compound	space group	functional	result
CrNi3 intermetallic	P4/mmm	r2SCAN meta-GGA	lattice constant a 2.427 Å; c lattice constant 7.162 Å; ρ 8.980 g cm⁻³; average nearest-neighbor distance 2.427 Å; mean bond length at the Cr site for 12-fold coordination 2.462 Å
palladium zinc oxide PdZnO2	R-3m	r2SCAN meta-GGA	lattice constant a 2.970 Å; c lattice constant 18.14 Å; ρ 7.327 g cm⁻³; average nearest-neighbor distance 1.954 Å; mean bond length at the Pd site for 2-fold coordination 1.927 Å